Computed values

formula; space group; system; method; remark; electrical resistivity at 300 K [μΩ cm]; measured
Cu2PdZn4; I4/mmm; -; DFT-PBEsol; -; 10.8; -
V6RhSi; Pm-3; -; DFT-r2SCAN; doubtful; 118.7; -
BaMgAu2Si2; P-3m1; -; DFT-PBEsol; -; 39.9; -
VH; Cccm; on the lattice of TaH; DFT-PBEsol; -; 42.7; -
WIr; P4/nmm; -; DFT-PBEsol; -; 34.7; -
TiZrAg; I4mm; -; DFT-PBEsol; -; 25.7; -
ScInZr2N4; Cmmm; -; DFT-PBEsol; -; 20.7; -
TiAuAl; P-6m2; -; DFT-PBEsol; -; 39.2; -
Zr2Cu2GeSiP2; P-4m2; -; DFT-r2SCAN; -; 16.2; -
AgAlTe2; R-3m; -; DFT-r2SCAN; -; 148.0; -
CuSnSb; Pmn2_1; -; DFT-PBEsol; -; 17.2; -
HfNbV2C4; P2/m; -; DFT-PBEsol; -; 38.9; -
TiAlN2; I4_1/amd; -; DFT-r2SCAN; -; 18.3; -
Hf4AsGeN2; P-6m2; on the lattice of Hf4AuGeN2; DFT-PBEsol; -; 21.9; -
RhAl7; P4/mmm; -; DFT-PBEsol; -; 7.8; -
SrPtP; P6_3/mmc; -; DFT-PBEsol; doubtful; 36.7; -
Ta3ZrVN5; P3m1; on the lattice of Ta3NbVN5; DFT-PBEsol; -; 23.9; -
Ta3Rh; Pm-3n; -; DFT-PBEsol; -; 26.0; -
Zr2PdSi2; P4/mbm; -; DFT-PBEsol; -; 61.8; -
Ca4Ga2Al; R-3m; -; DFT-r2SCAN; -; 42.0; -
MgW4AlC2; P-6m2; -; DFT-r2SCAN; -; 36.7; -
face-centered cubic iridium; -; +1.6% uniaxial strain along [110], other dimensions held; DFT-r2SCAN; -; 5.1; unstrained Ir (Fm-3m): resistivity = 5.1 μΩ cm (295 K, residual resistivity subtracted)
NbMoN; P4/nmm; -; DFT-r2SCAN; -; 14.0; -
CaCdCu; P4/nmm; -; DFT-r2SCAN; -; 11.0; -